| compound | space group | functional | remark | formation energy [eV/atom] | experiment |
|---|---|---|---|---|---|
| cubic NbNi₂Al | Fm3̄m, no. 225 | LDA | doubtful: it includes the strain energy of another functional's geometry | -0.5 | - |
| orthorhombic Ba₂SrHfTi₂O₉ | Cmmm, no. 65 | GGA-PBEsol | - | -3.3 | - |
| trigonal ordered MoS₀.₅Se₁.₂₅Te₀.₂₅ | P3m1, no. 156 | PET-OMat-S+D3(BJ) (machine-learned potential) | - | -0.7 | - |
| rhombohedral InAlO₃ | R32, no. 155 | LDA | - | -2.6 | - |
| monoclinic TiTa₄VC₄ | C2/m, no. 12 | PET-OMAD-S (machine-learned potential) | - | -0.7 | - |
| orthorhombic SiP | - | MACE-MPA-0+D3(BJ) (machine-learned potential) | - | -0.2 | formation enthalpy = -62 kJ/mol (298 K, relative to white phosphorus) |
| Ta2V2C3N | Fmm2 | r²SCAN | - | -0.5 | - |
| FeB4 | Pnnm | GGA-PBE | - | -0.2 | - |
| orthorhombic InGaAlAs₃ | Imm2, no. 44 | LDA | doubtful: it includes the strain energy of another functional's geometry | -0.3 | - |
| Ti6Pt7Al16 | Fm-3m | GGA-PBE | - | -0.8 | - |
| tetragonal Nb₄N₅ | I4/m, no. 87 | PET-OMat-S (machine-learned potential) | - | -1.0 | - |
| rhombohedral ordered SnSe₁.₇₅S₀.₂₅ | R3m, no. 160 | GGA-PBE | - | -0.3 | - |